Simulation summary

the reaction Ru(CH2CHCH2)2(cod)* → Ru(CH2CHCH2)(CH2CHCH)(cod)* + H* on Ru(0001) precovered with 7.5 CO per nm², 1.59 nm² cell, cod: 1,5-cyclooctadiene by harmonic transition-state theory on r²SCAN+rVV10//rev-vdW-DF2 (remark: the same calculation in rev-vdW-DF2 missed its lab check on clean surfaces' barriers; any barrier to entering the layer is left out; may be too fast, as any rise to the separated fragments isn't counted) => log10 of the reactive sticking probability at 300 °C, assuming no blocking by the layer 0.0